Computed values

Compound; Space group; System; Theory; Remark; Result
wurtzite GaN; -; niobium substitutional on gallium, charge 0, spin 1, about C3v symmetry, nucleus: Nb with 4 N at 2.06 to 2.16 Å, part of the defect and with the most spin; r2SCAN on HSE06 geometries; not checked against measurements; quadrupole coupling eQVzz/h of ⁹³Nb -15.5 MHz
wurtzite ZnO; -; antimony substitutional on zinc, spin-polarized, total moment 0 μB at charge state +3 and 1 μB at charge state +2, not the lowest-energy structure but a metastable one at charge state +3; HISS; "one charge is never the lowest (negative U); from an extrapolated curve; such values missed their lab check"; "relaxation energy (charge +2, from the geometry of charge +3) 0.92 eV; Huang Rhys factor (charge +2, from the geometry of charge +3) 18"
NbN; Fm-3m; one-dimensional strain normal to (111), laterally clamped; RPBE; in r2SCAN the structure is unstable, or nearly so, even before it's strained; "true tensile stress (at 18% tensile strain) 43.5 GPa; true tensile stress (at 21% tensile strain) 48.2 GPa; true tensile stress (at 24% tensile strain) 53.1 GPa; true tensile stress (at 27% tensile strain) 57.6 GPa; true tensile stress (at 30% tensile strain) 61.8 GPa; true tensile stress (at 33% tensile strain) 65.4 GPa"
W; Pm-3n; helium interstitial migration; DFT (r2SCAN); not checked against measurements; "migration barrier for diffusion in three dimensions (without zero-point energy) 0.12 eV; migration barrier for diffusion in three dimensions (with zero-point energy) 0.09 eV"